Simulation summary

Calculations on polar Pca2₁ orthorhombic HfO<sub>2</sub> (coherently strained (011) film, -2% biaxial, single ferroelectric domain, 1-axis long, 3-axis parallel to the fluorite-referenced polarization) with DFT-PBEsol (remark: not checked against measurements) yield an out-of-plane d<sub>33</sub>,f of a substrate-clamped film of -0.43 pm/V.
With DFT-r2SCAN, we obtain for polar orthorhombic (Pca21) ZrO2 with Be on 3.12% of the cation sites and compensating vacancies on 1.56% of the O sites ((111) film at 0% biaxial strain, one quasi-random Zr31BeO63 cell, single domain, axis 1 the long one and 3 along the polarization as counted from fluorite) (remark: not checked against measurements; functionals disagree widely) an out-of-plane d<sub>33</sub>,f of a substrate-clamped film of -1.73 pm/V.
With DFT-PBEsol, we obtain for wurtzite GaN with Sc on 33.3% of the cation sites ((0001) film at -1% biaxial strain, one quasi-random Ga32Sc16N48 cell, single domain) (remark: the same calculation in r2SCAN+rVV10 missed its lab check) an out-of-plane d<sub>33</sub>,f of a substrate-clamped film of 5.52 pm/V.
With DFT-PBEsol, we obtain for wz-AlN:Mg,Zr with 8.33% Mg and 8.33% Zr as percentages of all cation sites ((0001) film, +2% biaxial strain, one Al<sub>40</sub>Mg<sub>4</sub>Zr<sub>4</sub>N<sub>48</sub> SQS, single-domain) (remark: the same calculation in r2SCAN+rVV10 missed its lab check) an out-of-plane d<sub>33</sub>,f of a substrate-clamped film of 11.78 pm/V.